Computed values

crystal  space group  theory  ε_1 at 633 nm  ε″(633 nm)
Cu2PtS4  Imma  r²SCAN  7.0  14
BaSrAgAu  Amm2  r²SCAN  -4.3  7.9
Ta₂Se₃  C2/m  r2SCAN+rVV10  9.7  7.7
Mg₂Ir₅GeB₂  P4/mbm  r²SCAN  8.8  15
Y3MgCu8  R3m  r²SCAN  -7.6  15
C15 NaAu₂  -  r²SCAN  -12  6.8
ScTiS  P4/nmm  r²SCAN  4.8  12
SrMg₂Au₂Ge₂  R3̄m  r²SCAN  2.8  10
Sc₄IrGa₃  P4/mmm  r²SCAN  -0.35  24
Sr₂Ag₃Sn  Cm  r²SCAN  -0.26  20
RhPtCuZn  F4̄3m  r²SCAN  -3.9  20
ScNi  Pm3̄m  r²SCAN  -0.97  6.5
Hf₄AuInC₂  P6̄m2  r²SCAN  1.6  14
Y₃Pd₂Al₇  R3̄m  r²SCAN  5.7  19
Hf₂ZrCo  P4/mmm  r²SCAN  -1.4  21
Ti₅Mn₄Ga  P4/mmm  r²SCAN  8.4  26
Ta  Im-3m  r²SCAN  -4.7  6.3
Sc₄HfSb₅  Immm  r2SCAN+rVV10  9.8  15
Sc3S4  Cmmm  r²SCAN  4.1  0.73
Y₃Rh₂In₃  P6̄2m  r²SCAN  -6.3  14
ScGa₆  P4/nbm  r²SCAN  -3.9  38
Y₄Mg₅  I4/mmm  r²SCAN  -8.6  16
Ir2MnGa  Fm-3m  r²SCAN  9.5  20
BaIrGa  P63/mmc  r²SCAN  6.5  28